Simulation summary

[DFT-PBEsol] YTiSb (P4/nmm): volume = 22.5 Å³/atom
[MACE-MPA-0 (machine-learned potential)] Nb4WC2N3 (P-6m2): volume = 10.9 Å³/atom
[DFT-PBEsol] LiNbSe3 (R3c): formation energy = -0.76 eV/atom
[r2SCAN+SOC] MnIr5 (P2/m): magnetic moment = 0.37 μB/atom
[r2SCAN0] CsClF2 (C2/m): calculated band gap = 6.72 eV
[hybrid DFT (HSE06)] MgHgO2 (R-3m), at 12 GPa (remark: doubtful: two programs disagree under PBEsol): shortest distance from Hg to its first shell of neighbours = 1.957 Å, longest distance from Hg to its first shell of neighbours = 1.957 Å
[DFT-PBEsol] Rh2Cu3 (I4/mmm), at 8 GPa: lowest optical phonon at the zone centre (negative if imaginary) = 105.2 cm⁻¹
[PET-OMat-S+D3(BJ) (machine-learned potential)] SbF3 (Cmcm) (remark: without LO-TO splitting): highest zone-center phonon = 458 cm-1
[SCAN+rVV10] BaZnOSe (P63mc): calculated smallest direct gap = 2.459 eV
[vdW-DF3-opt1] Pt5SnP (P4/mmm): density of states within about 0.2 eV of the Fermi level = 0.365 states/eV per atom
[DFT-PBEsol] TlInTe2 (I-4m2), on the lattice of CsInTe2: calculated smallest direct gap = 0.457 eV
[MS0] roquesite (CuInS2), at 3 GPa: calculated smallest direct gap = 0.449 eV [experiment: CuInS2 (I-42d) at ambient pressure: band gap = 1.55 eV (bulk)]
[DFT (r2SCAN)] Zn5SnSi (P4/mmm), at the lattice parameters of Pd5SnSi: mean distance to the nearest neighbour = 2.564 Å, mean distance from the Zn site to its first shell of neighbours = 2.678 Å
[HISS] Hf2ZrVZn2Ga2 (C222): volume = 17.0 Å³/atom
[HSEsol+SOC] Ta2Al (I4/mmm) (remark: without LO-TO splitting): highest zone-center phonon = 312 cm-1
[DFT-PBEsol] Hf3VCN3 (Pmmm) (remark: doubtful): magnetic moment = 0.19 μB/atom